With r²SCAN+D3(BJ), we obtain for TiWS4 [P-6m2] a C33 of 54.24 GPa, a C44 of 11.38 GPa and a Poisson's ratio (Voigt–Reuss–Hill average) of 0.255. With MGGAC, we obtain for NiTeBr [R3m] (on the lattice of RhTeBr) a largest atomic spin magnetic moment of 1.149 μ_B. Calculations on AgPt7 [Fm-3m] with r²SCAN+rVV10 yield a formation energy per atom of -0.01 eV/atom. With HSE06, we obtain for Tl4HClBr2 [P2/m] a calculated minimum direct band gap of 2.650 eV and a hole effective mass (harmonic mean over directions) of 0.495 m0. Calculations on CO2 [C2/c] (at 3 GPa) with r²SCAN yield a hole effective mass (harmonic mean over directions) of 2.759 m0. Calculations on ordered Mg0.2Hg0.4Zn0.4Te [R3m] (R3m site ordering, fraction of unlike pairs = 29%) with PBEsol yield a configurational energy relative to the ordered R3m structure containing 43% unlike pairs of 0.106 meV per atom. Calculations on CoRh3 [Pm-3m] with OFR2 yield a density of states N(E) averaged over approximately EF ± 0.2 eV of 1.318 states/eV per atom, an average Fermi velocity of 3.669 10⁵ m/s, a spin polarization near the Fermi level of -10.31 % and a largest atomic spin magnetic moment of 1.926 μ_B. With PBEsol, we obtain for KHoSe2 [R-3m] (remark: doubtful) a unit-cell parameter c of 22.55 Å. Calculations on CH7N7O4 [Pc] with HSE06+D3 yield a minimum first-shell distance around N of 1.007 Å and a largest N–ligand distance in the first coordination shell of 1.360 Å. With r²SCAN, we obtain for Cu6GdLaCa [P63/mmc] a bulk elastic modulus of 71 GPa. Calculations on NbV2Se4Te2 [P-6m2] with LDA (remark: doubtful: the smearing may have much effect on the result) yield a net magnetization of 0.11 μB/atom. Calculations on Rh2Cd3 [P-3m1] with MACE-MPA-0 (machine-learned potential) yield a lowest optical-branch frequency at the BZ center (negative for an imaginary mode) of 78.99 cm-1. With HSE06, we obtain for CaNi2As2 [P4/nmm] (remark: doubtful: it includes the strain energy of another functional's geometry) a formation energy per atom of -0.72 eV/atom. With MACE-MPA-0 (machine-learned potential), we obtain for Au3Sn [Fm-3m] an atomic volume of 19.8 Å³ per atom. With MS-PBEl, we obtain for Al3Ir2PtCo2 [Pmm2] a net magnetization of 0.19 μB/atom. Calculations on Mo3SnSe6Te2 [P3m1] (at 4.5 GPa) with rev-vdW-DF2 yield a calculated VBM–CBM gap of 0.00 eV.